## Sr₄Hf₃SnO₁₂ (space group P1̄), Sn vacancy (VSn), in the growth limit that most favours this defect
r2SCAN with HSE06 band edges results
E_f(q = -4, E_F = E_VBM): 13.58 eV

## Cu₂HgSnTe₂Se₂ (space group C2), (100) surface, a half layer of Cu termination above TeSe
r2SCAN+rVV10 results
outward shift δz of outer Cu atoms with respect to mid-slab: -1.25 angstrom

## 2H-WSe₂ (space group P6₃/mmc), Ta–O defect pair (TaW–OSe)
HSE06 hybrid DFT results
E_bind (O_Se× + Ta_W′ + h⁺ -> (O_Se-Ta_W)×, energy released on pairing): 0.40 eV
E_bind (O_Se× + Ta_W′ -> (O_Se-Ta_W)′, energy released on pairing): 0.25 eV

## clinopyroxene CaMgSi₂O₆, Si vacancy (VSi)
r2SCAN with HSE06 band edges results
emission linewidth at room temperature for hole capture by the -2 charge state: 0.80 eV

## Sr₃Al₂O₆ (space group I4/mmm), (105) surface, O termination above O
r2SCAN meta-GGA results
energy of occupied surface states above the valence band maximum: 0.51 eV
E_CBM − E_SS (lowest unoccupied surface state): 0.69 eV
average surface stress (f_xx + f_yy)/2 (positive in tension): 0.7 N/m

## ZrNbO₄ (space group C2/m), (100) surface, O termination above Nb, O and O, from the bulk band edges
HSE06 hybrid DFT results
electron affinity χ: 3.83 eV

## GaN, Li–C defect pair (Liᵢ–C_N)
HSE06 hybrid DFT results
ε(+1/0) − E_v: 0.29 eV
E_c − ε(+1/0): 2.90 eV

## Ag₃SbSe₂S₂ (space group C2), F incorporated on the Se sublattice (FSe), in the growth limit that most favours this defect
r2SCAN+rVV10 with HSE06 band edges results
E_f(q = +1, E_F = E_VBM): 0.57 eV
E_f(q = -1, E_F = E_VBM): 2.05 eV

## orthorhombic YF₃, migration of the F vacancy, q=+1
CCSD(T) embedded in RPA+ results
remark: not checked against measurements
activation energy for one nearest-neighbor hop (2.51 Å): 0.12 eV

## Zr₃AlN (space group Cmcm), (130) surface, Al termination above 3 Zr
r2SCAN meta-GGA results
outward shift δz of outer Al atoms with respect to mid-slab: -0.05 angstrom

## bixbyite Sc₂O₃, interstitial Zr (Zrᵢ) diffusion, q=+2
r2SCAN meta-GGA results
migration energy (E_m) for three-dimensional transport: 1.64 eV

## 3R-MoSeS (space group R3m), Se on the Mo site (SeMo), in the growth limit that most favours this defect
r2SCAN+rVV10 with HSE06 band edges results
E_f(q = +2, E_F = E_VBM): 4.44 eV
E_f(q = +1, E_F = E_VBM): 3.54 eV
E_f(q = 0, E_F = E_VBM): 3.45 eV
E_f(q = -1, E_F = E_VBM): 4.04 eV
E_f(q = -2, E_F = E_VBM): 5.15 eV
E_f(q = -3, E_F = E_VBM): 7.05 eV

## tetragonal GeO₂, F–Al defect pair (FO–AlGe)
HSE06 hybrid DFT results
E_bind (Al_Ge′ + F_O• -> (Al_Ge-F_O)×, energy released on pairing): 0.69 eV

## BaBiSbO₆ (space group P3̄1c), Si incorporated on the Sb sublattice (SiSb)
HSE06 hybrid DFT results
ε(0/−1) − E_v: 1.55 eV
E_c − ε(0/−1): 1.81 eV

## Rb₄B₉S₉ (space group P1̄), (11̄0) surface, S termination above Rb, from the bulk band edges
HSE06 hybrid DFT results
electron affinity χ: 1.54 eV

## CaCoN (space group P42/mmc), (001) surface, ending in half a plane of Ca over CoN
r2SCAN meta-GGA results
remark: The ionisation energy lies outside the usual range, so it may be wrong
E_CBM − E_SS (lowest unoccupied surface state): 0.25 eV
average surface stress (f_xx + f_yy)/2 (positive in tension): -0.2 N/m